Task: estimate the r²SCAN result for orthorhombic Hf$_{2}$O (space group Pnnm).
Answer: formation energy per atom -1.88 eV per atom

Task: estimate the r²SCAN result for tetragonal PbCu$_{2}$FeTe$_{4}$ (space group I$\bar{4}$2m).
Answer: mean atomic volume 29.3 Å3/atom